Calculated properties

tetragonal potassium rhodium antimonide K3Rh8Sb8 (space group I4/mmm, No. 139); r2SCAN+rVV10; net magnetic moment 0.00 μB/atom
orthorhombic scandium nickel silicide ScNiSi2 (space group Pnma, No. 62); r2SCAN; net magnetic moment 0.00 μB/atom
TlCaCl3 (space group Pm-3m); HSE06; net magnetic moment 0.00 μB/atom
monoclinic sodium yttrium nickel boride NaYNi4B4 (space group C2, No. 5); r2SCAN; net magnetic moment 0.00 μB/atom